{"formula": "Hf2VTe6", "sg": "C2/m", "case": "ultrathin sheet, 1 ML", "xc": "HSE06+D3(BJ)", "remark": "doubtful: it includes the strain energy of another functional's geometry", "ΔEf [eV atom⁻¹]": -0.62}
{"formula": "BaSr3SeTe3", "sg": "Amm2", "xc": "PET-OMAD-S (machine-learned potential)", "ΔEf [eV atom⁻¹]": -1.81}